We ran PET-OMat-S (machine-learned potential) on a (10-10)-oriented YTaN2 surface (R-3m, No. 166) (4.6 Å slab) and found that its surface energy per unit area is 1.89 J m⁻².

We ran PBEsol on a (0001)-oriented Ca2IrZn6 surface (P-3m1, No. 164) (11.9 Å slab) and found that its surface energy per unit area is 1.02 J m⁻².

When a (100)-oriented InGa3Al2As6 surface (C2, No. 5) (18.2 Å slab) is calculated with HSE06, the surface energy per unit area is 0.73 J m⁻².

We ran r2SCAN+D3(BJ)-ATM on a (10-10)-oriented Cu5In surface (P-62m, No. 189) (7.9 Å slab) and found that its surface energy per unit area is 1.87 J m⁻².

We ran r2SCAN on a (100)-oriented In3Ga2As2Sb3 surface (I-4m2, No. 119) (6.6 Å slab) and found that its surface energy per unit area is 0.53 J m⁻².

We ran MS-PBEl on the (10-10) surface of Be2Ru (P63/mmc) (7.5 Å film) (remark: doubtful: it includes the strain energy of another functional's geometry) and found that its surface energy per unit area is 3.09 J m⁻².

We ran rev-vdW-DF2 on the (100) surface of YGeS (I4/mmm) (5.6 Å film) (remark: doubtful: it includes the strain energy of another functional's geometry) and found that its surface energy per unit area is 1.27 J m⁻².

When the (001) surface of Sc5Si2Te2 (Cmce) (10.8 Å film) is calculated with PET-OMat-S (machine-learned potential), the surface energy per unit area is 0.96 J m⁻².

When the (001) surface of ZrFe4Si2 (P42/mnm) (9.2 Å film) is calculated with r2SCAN, the surface energy per unit area is 2.28 J m⁻².

We ran LDA on a (110)-oriented NpS surface (Fm-3m, No. 225) (9.6 Å slab) and found that its surface energy per unit area is 1.78 J m⁻².

We ran PBEsol on a (010)-oriented Ge2SeTe surface (Cm, No. 8) (4.0 Å slab) and found that its surface energy per unit area is 0.29 J m⁻².

We ran PBEsol on a (001)-oriented scheelite-type EuVO4 surface (8.5 Å slab) and found that its surface energy per unit area is 0.66 J m⁻².

We ran HSE06 on a (100)-oriented Ru2CuO6 surface (P4_2/mnm, No. 136) (4.5 Å slab) (remark: doubtful: it includes the strain energy of another functional's geometry) and found that its surface energy per unit area is 0.93 J m⁻².

When a (110)-oriented V4Mo5 surface (C2/m, No. 12) (3.7 Å slab) is calculated with PBEsol, the surface energy per unit area is 3.27 J m⁻².

We ran r2SCAN on a (10-10)-oriented Pd2NiTe6 surface (P-31m, No. 162) (17.9 Å slab) and found that its surface energy per unit area is 0.59 J m⁻².

When a (11-20)-oriented CsSrSbBr6 surface (P312, No. 149) (11.4 Å slab) is calculated with PBEsol, the surface energy per unit area is 0.15 J m⁻².